compound, system, functional, remark, ΔEf [SiH4(g)/H2(g) reference] [eV], ΔE_ads relative to the clean surface (positive = weaker adsorption) [eV]
"SiH3SiH2/C54-TiSi2(111) (Si-terminated, Si precoverage 8.8 nm⁻²)", 1.36 nm² cell, RPBE//rev-vdW-DF2, the same calculation in rev-vdW-DF2 missed its lab check on clean surfaces, -0.08, -0.21